| Crystal | System | Functional | Hirshfeld net atomic charge of the reacting hydrogen in the activated complex [e] | Hirshfeld net atomic charge of the reacting phosphorus in the activated complex [e] | Hirshfeld net atomic charge of the reacting nitrogen in the activated complex [e] | Highest occupied level of the slab relative to the vacuum level after the reaction and removal of any gaseous product [eV] | Vacuum-aligned lowest empty level of the slab after reaction and purge of any gaseous product [eV] |
|---|---|---|---|---|---|---|---|
| hydroxylated α-Al2O3(0001), with 15.3 bridging OH per nm² | reaction O-H* + P(NMe2)3 → O-P(NMe2)2* + HNMe2 (first ligand exchange), 1.37 nm² cell | r2SCAN+rVV10 | 0.09 | 0.37 | -0.07 | -4.80 | -0.64 |